r²SCAN+rVV10 run on amorphous Al₀.₆₈La₀.₂₆Ti₀.₀₆O₁.₅₃ (remark: a learned potential made the glass) finished: density ρ = 4.238 g/cm3, elastic modulus = 110 GPa, ⟨CN_cation⟩ = 5.22, avg. bond length = 2.071 Å, ΔEf = -3.40 eV/atom
r2SCAN meta-GGA run on amorphous HfTiOx (Hf:Ti = 73:27) (remark: a learned potential made the glass) finished: static dielectric constant = 21.2